Simulation summary

crystal  case  theory  remark  result
clean Co(0001)  surface Co atom (bonded to 9 Co, and to O of the adsorbate; 0.2 Å above the adsorbate-free surface's top heavy atom) beside intact adsorbed iPrOH, surface coverage 1.19 nm⁻²  RPBE ΔSCF on r2SCAN+rVV10 geometries  its calibration, in a metal, may not carry over; about the mean of a spin-split line  Co 2p3/2 XPS peak position on a Fermi-referenced binding-energy scale calibrated with one measured line 778.15 eV
pristine CoSi2(111) terminated by a complete Si–Co–Si triple layer  surface Co atom (bonded to 7 Si, and to C of the adsorbate; 0.7 Å below the adsorbate-free surface's top heavy atom) beside intact adsorbed CO2, surface coverage 0.91 nm⁻²  r2SCAN ΔSCF on r2SCAN+rVV10 geometries  its lab check passed, but had no case like this; its calibration, in a metal, may not carry over  Co 2p3/2 XPS peak position on a Fermi-referenced binding-energy scale calibrated with one measured line 778.89 eV
H–Si(100)(2×1) with one Si–H bond per dimer atom  Co atom (in C5H5Co; bonded to 5 C, and to 3 Si of the surface) of the adsorbed product of the step Si-H* + CoCp2 → Si-Co(C5H5)* + CpH, surface coverage 0.85 nm⁻²  r2SCAN ΔSCF on r2SCAN+rVV10 geometries  its lab check passed, but had no case like this; its calibration, in a metal, may not carry over; the product may have lower forms; about the mean of a spin-split line; less sure for a transition metal in a compound  EB(Co 2p3/2) (adsorbate-free surface E_vac = 0, calibrated to one experimental line) 783.76 eV
dried non-crystalline SiO2 with strained, surface-exposed Si and free OH at an areal density of 1.4 nm⁻²  Co atom (in C7H5CoO2; bonded to 7 C, and to Si of the surface) of reacted CoCp(CO)2 (inserted into a surface Si-O bond), surface coverage 0.69 nm⁻²  r2SCAN ΔSCF on r2SCAN+rVV10 geometries  its lab check passed, but had no case like this; one small patch, and a learned potential made the glass; the surface is metastable, as it has a lower form; its calibration, in a metal, may not carry over; other products may be lower; less sure for a transition metal in a compound  EB(Co 2p3/2) (adsorbate-free surface E_vac = 0, calibrated to one experimental line) 787.00 eV
clean RuAl(110)  Co atom (bonded to 5 C and Co) of intact adsorbed dicobalt hexacarbonyl tert-butylacetylene, surface coverage 1.00 nm⁻²  PBEsol ΔSCF on r2SCAN+rVV10 geometries  its lab check passed, but had no case like this; its calibration, in a metal, may not carry over; at best metastable, as a reacted form is lower; less sure for a transition metal in a compound  Co 2p3/2 XPS peak position on a Fermi-referenced binding-energy scale calibrated with one measured line 780.03 eV